First-principles data

BaAg3Ga intermetallic [I4mm] by MS1 => ΔHf -0.27 eV/atom
NiSrSeO6 [P312] by revTPSS => V/N 12.5 Å³ per atom
ZrMo2N3 (zirconium molybdenum nitride) [P-6m2] by GAM => ΔHf 0.02 eV/atom
Hf2S (hafnium sulfide) [P6_3/mmc], (0001) in-plane biaxial strain of +1.5% by HSE06 => min. optical phonon freq. at Γ (imag. as negative) 80.89 cm^-1
AgBiF4 (silver bismuth fluoride) [I4_1/amd], (001) in-plane biaxial strain of +1.6% by PET-MAD-S 1.6 (machine-learned potential) => min. optical phonon freq. at Γ (imag. as negative) 50.22 cm^-1
MgPo [F-43m] by r²SCAN => calculated VBM–CBM gap 1.75 eV
ordered Si0.25Ge0.75O2 [C2] by TASK => calculated VBM–CBM gap 5.79 eV
ordered MgS0.4Te0.6 [I-4m2] by SCAN+rVV10 (remark: doubtful) => harmonic mean of the directional hole effective masses 0.599 mₑ